First-principles data

When the aqueous oxidation of the Si-Si bond of SiHF-Si on an edge of a ten-atom cage cut from silicon and capped with H, as on a (100) face (a cluster model of silicon) by peracetic acid (explicit solvation by 3 extra waters, 1 molar etchant, oxidation in more than one elementary step) is calculated with ωB97M-V/C-PCM//B3LYP-D4 (remark: this method missed its lab check; a structure keeps a stray imaginary mode), the G(TS2) − G(separated reactants) at 25 °C (TS2: Si–O formation, Si–Si and O–O cleavage, 2 H transfers) is 86.8 kJ/mol. We ran PBE0-D3(BJ)/SMD//B3LYP-D4 on the aqueous cleavage of the Si-O bond of SiF3-OAs(OH)2 (a cluster model of arsenic-doped oxide) by water (model with 3 extra explicit waters, reacting associatively in pure water) (remark: this method missed its lab check; in ωB97M-V/SMD it lies below a neighboring minimum, so is no barrier from that side) and found that its ΔG of TS2 vs. separated reactants (H transfer, 25 °C) is 7.9 kJ/mol and its ΔG(separated reactants → H-transfer TS3) at 25 °C is 15.7 kJ/mol.